DFT results

Compound & Symmetry & System & Functional & Remark & Maximum host-atom displacement Δr_max [angstrom] \\
\hline
HfZrS₄ & C2/c & neutral sulfur self-interstitial, 36-atom supercell & r2SCAN+D3(BJ) & - & 1.075 \\
Ru2NiB2 & P4/mbm & neutral H interstitial, 40-atom cell & r2SCAN & - & 0.028 \\
Ga₄Al₄P₅As₃ & Pmm2 & neutral phosphorus self-interstitial, 32-atom supercell & r2SCAN & - & 0.618 \\
V₁₃Pd₃ & Amm2 & neutral vanadium vacancy defect (site 4 of 7), 32-atom supercell & r2SCAN & - & 0.125 \\
Hf₂Ti₄In₃ & C2/m & neutral oxygen interstitial defect, 27-atom supercell & r2SCAN & - & 0.143 \\
LaAu₁₀Ag₂ & P-1 & neutral lanthanum self-interstitial, 26-atom supercell & r2SCAN & - & 1.399 \\
Mg₂Ge₃O₈ & P6₃mc & neutral lithium interstitial defect, 26-atom supercell & r2SCAN & - & 0.069 \\
Sb₂STe₂ & Cm & neutral sulfur self-interstitial, 30-atom supercell & rev-vdW-DF2 & - & 0.718 \\
Zr₂Ti₂NbN₅ & R3m & neutral niobium-on-zirconium antisite defect (site 2 of 2), 40-atom supercell & r2SCAN & doubtful: the cells may differ in a second way, such as a distortion that only some of them made, so their differences needn't come from the stated change & 0.127 \\
HfFeB₄ & Cmmm & neutral carbon interstitial defect, 24-atom supercell & r2SCAN & - & 0.264 \\
La₃Pd₄ & R-3 & neutral oxygen interstitial defect, 28-atom supercell & r2SCAN & - & 0.239 \\
Sr2LaNbN4 & Pmn21 & neutral Sr interstitial, 32-atom cell & r2SCAN & - & 0.520 \\
Cs2AgIrCl6 & Fm-3m & neutral Cu interstitial, 30-atom cell & PBEsol & - & 1.032 \\
CdZn₄S₅ & Cm & neutral cadmium self-interstitial, 30-atom supercell & HSE06 & - & 1.707 \\
Ba₄MgAg₂ & P6₃/mmc & neutral magnesium-on-silver antisite defect, 42-atom supercell & r2SCAN & - & 0.189 \\
KAuC2 & P4/mmm & neutral Au interstitial, 32-atom cell & PBEsol & - & 1.075 \\
Ti₆Sn₂O & P-3m1 & neutral tin self-interstitial, 27-atom supercell & r2SCAN & - & 2.160 \\
LaPt₂Zn₄ & P4₂/mnm & neutral argon interstitial defect, 28-atom supercell & r2SCAN & - & 0.493 \\
Nb₂RuPd₅ & Pbam & neutral oxygen interstitial defect, 32-atom supercell & r2SCAN & - & 0.326 \\
hP16-tungsten triboride & P6₃/mmc & neutral tungsten self-interstitial, 48-atom supercell & r2SCAN & - & 0.088 \\
RbLiHgF₆ & P312 & neutral lithium self-interstitial, 27-atom supercell & r2SCAN & - & 0.322 \\
Sr2PdAg & P21/m & neutral Pd vacancy, 32-atom cell & r2SCAN & - & 0.135 \\
MgRh₃B & Amm2 & neutral boron self-interstitial, 30-atom supercell & r2SCAN & - & 0.293 \\
Nb₁₂Al₃Sn & Pmmm & neutral aluminum-on-niobium antisite defect (site 2 of 5), 32-atom supercell & r2SCAN & - & 0.094 \\